DFT results

Within PBEsol+SOC, MoTa (R-3m) is found to have a density of states within about 0.2 eV of the Fermi level of 0.742 states/eV per atom.